Calculated properties

rhombohedral Sr₃Sb₂O₈ [R-3m], biaxial ε∥ = +2%, (0001) plane / DFT-PBEsol / total energy per atom referenced to zero strain 3.819 meV/atom / avg. in-plane stress (+ = tension) 2.103 GPa
trigonal ordered GaSe₀.₆₂₅S₀.₃₇₅ [P3m1], biaxial ε∥ = -1%, (0001) plane / r2SCAN+D3(BJ) / total energy per atom referenced to zero strain 2.140 meV/atom / avg. in-plane stress (+ = tension) -1.397 GPa
orthorhombic W₄Ru₂CoCu [Amm2], uniaxially strained by +1% along [001] / MACE-MPA-0 (machine-learned potential) / total energy per atom referenced to zero strain 1.119 meV/atom / stress along the uniaxial loading direction (positive for tension) 2.491 GPa
trigonal BaMg₂P₂O₈ [P-3], biaxial ε∥ = -2%, (0001) plane / DFT-PBEsol / total energy per atom referenced to zero strain 4.592 meV/atom / avg. in-plane stress (+ = tension) -2.205 GPa
monoclinic Ca₄Ni₄Al [C2/m], biaxial ε∥ = -0.75%, (010) plane / SevenNet-0 (machine-learned potential) / total energy per atom referenced to zero strain 0.431 meV/atom / avg. in-plane stress (+ = tension) -0.455 GPa
tetragonal TiRh, biaxial ε∥ = +1%, (001) plane / r2SCAN+rVV10 (remark: doubtful) / total energy per atom referenced to zero strain 1.786 meV/atom
monoclinic Ga₄NP₂As [Cm], uniaxially strained by -1.5% along [001] / SOGGA / total energy per atom referenced to zero strain 1.779 meV/atom / stress along the uniaxial loading direction (positive for tension) -2.083 GPa
rhombohedral In₂Ga₂SeTe₃ [R3m], biaxial ε∥ = -1.2%, (0001) plane / SevenNet-l3i5 (machine-learned potential) / total energy per atom referenced to zero strain 1.573 meV/atom / avg. in-plane stress (+ = tension) -0.767 GPa
Li3SeH [Pm-3m], -0.5% biaxial strain in the (111) plane / DFT-PBEsol / total energy per atom referenced to zero strain 0.304 meV/atom / avg. in-plane stress (+ = tension) -0.550 GPa
baddeleyite-type TiO₂ [P2₁/c], uniaxially strained by +1% along [010] / PET-OMat-S (machine-learned potential) / total energy per atom referenced to zero strain 0.746 meV/atom / stress along the uniaxial loading direction (positive for tension) 2.444 GPa
scheelite-type SrWO₄, ε = +3% along [110], all other strain components zero / DFT-PBEsol / total energy per atom referenced to zero strain 4.460 meV/atom / stress along the uniaxial loading direction (positive for tension) 3.396 GPa
NbPd6Cu [Amm2], +1% biaxial strain in the (010) plane / PET-OMAD-S (machine-learned potential) / total energy per atom referenced to zero strain 2.904 meV/atom / avg. in-plane stress (+ = tension) 3.215 GPa
rhombohedral Ta₂WCo₉ [R3m], biaxial ε∥ = +0.5%, (10-10) plane / MACE-MPA-0 (machine-learned potential) / total energy per atom referenced to zero strain 0.808 meV/atom / avg. in-plane stress (+ = tension) 2.142 GPa
trigonal BaIrPtO₆ [P312], biaxial ε∥ = +1%, (0001) plane / DFT-PBEsol (remark: doubtful) / total energy per atom referenced to zero strain 2.054 meV/atom / avg. in-plane stress (+ = tension) 2.351 GPa
tetragonal TaPt₂Ni [I4/mmm], uniaxially strained by +3% along [001] / EAM (force field) (remark: doubtful: it relaxed to a cell whose proportions differ from the given one's by over 8%) / total energy per atom referenced to zero strain 3.369 meV/atom / stress along the uniaxial loading direction (positive for tension) 2.565 GPa
trigonal SiSe₂ [P-3m1], biaxial ε∥ = +2.25%, (0001) plane / DFT (LDA) / total energy per atom referenced to zero strain 12.06 meV/atom / avg. in-plane stress (+ = tension) 4.034 GPa
Ca2Ir2Al [Immm], -1.5% uniaxial strain along [001] / MACE-MPA-0 (machine-learned potential) / total energy per atom referenced to zero strain 1.651 meV/atom / stress along the uniaxial loading direction (positive for tension) -1.708 GPa
monoclinic Cu₄ZnHgGe₂S₂Se₆ [Cm], biaxial ε∥ = -1.5%, (001) plane / DFT-r2SCAN / total energy per atom referenced to zero strain 3.933 meV/atom / avg. in-plane stress (+ = tension) -1.851 GPa
trigonal Pb₅SnS₃Te₃ [P3m1], uniaxially strained by -1.2% along [0001] / DFT-PBEsol / total energy per atom referenced to zero strain 0.638 meV/atom / stress along the uniaxial loading direction (positive for tension) -0.537 GPa
triclinic C₁₀H₄Cl₅NO₂S [P-1], ε = -3% along [001], all other strain components zero / rev-vdW-DF2 / total energy per atom referenced to zero strain 0.994 meV/atom / stress along the uniaxial loading direction (positive for tension) -0.716 GPa
monoclinic ordered Ta₀.₃Nb₀.₇ [C2/m], biaxial ε∥ = +0.5%, (010) plane / PET-MAD-S 1.6 (machine-learned potential) / total energy per atom referenced to zero strain 0.255 meV/atom / avg. in-plane stress (+ = tension) 0.459 GPa
orthorhombic Ca₄TeSF₄ [Cmmm], uniaxially strained by +1.2% along [010] / MACE-MPA-0 (machine-learned potential) / total energy per atom referenced to zero strain 0.886 meV/atom / stress along the uniaxial loading direction (positive for tension) 1.279 GPa
tetragonal Mg₄CuGa [I422], biaxial ε∥ = +0.8%, (110) plane / DFT-r2SCAN (remark: doubtful) / total energy per atom referenced to zero strain 0.694 meV/atom
rhombohedral ordered Al₀.₅Ga₀.₅ [R-3m], biaxial ε∥ = -0.5%, (0001) plane / DFT-PBEsol (remark: doubtful: the k-mesh, or the interpolation on it, may be too coarse) / total energy per atom referenced to zero strain 0.347 meV/atom / avg. in-plane stress (+ = tension) -0.637 GPa
rhombohedral ordered ZnS₀.₆Se₀.₄ [R3m], uniaxially strained by -0.75% along [0001] / Stillinger-Weber (force field) / total energy per atom referenced to zero strain 0.344 meV/atom / stress along the uniaxial loading direction (positive for tension) -0.707 GPa
ZrS [P4/nmm], -1.5% biaxial strain in the (110) plane / PET-MAD-S 1.6 (machine-learned potential) (remark: doubtful: it relaxed to a cell whose proportions differ from the given one's by over 8%) / total energy per atom referenced to zero strain 6.348 meV/atom / avg. in-plane stress (+ = tension) -3.743 GPa
YWO4 [Cmmm], -1.5% biaxial strain in the (010) plane / DFT-r2SCAN (remark: doubtful) / total energy per atom referenced to zero strain 10.27 meV/atom
NbFeIrNi [Pmmm], -3% biaxial strain in the (001) plane / PET-OMat-S (machine-learned potential) / total energy per atom referenced to zero strain 19.69 meV/atom / avg. in-plane stress (+ = tension) -8.793 GPa
GaAlSe2 [I4/mcm], +1.5% biaxial strain in the (001) plane / SCAN+rVV10 / total energy per atom referenced to zero strain 1.757 meV/atom / avg. in-plane stress (+ = tension) 0.927 GPa
tetragonal Pd₉CuSn₂ [P4/mmm], uniaxially strained by +1% along [110] / PET-OMat-S (machine-learned potential) / total energy per atom referenced to zero strain 0.460 meV/atom / stress along the uniaxial loading direction (positive for tension) 0.938 GPa
tetragonal TiNiZn₅ [P4/mmm], biaxial ε∥ = +1.6%, (001) plane / DFT-PBEsol (remark: doubtful) / total energy per atom referenced to zero strain 1.522 meV/atom
tetragonal ordered Cd₀.₈Zn₀.₂S [I-4m2], biaxial ε∥ = -2.4%, (001) plane / WC / total energy per atom referenced to zero strain 4.827 meV/atom / avg. in-plane stress (+ = tension) -1.385 GPa